CHGNet 0.3.0 (machine-learned potential) gives MnScBiFeO6 in R3, no. 146 (remark: doubtful: the cell and its end members may not have kept one structure) a ΔH_mix relative to MnBi2FeO6 (R-3) and MnSc2FeO6 (R-3) of 21.37 meV per atom.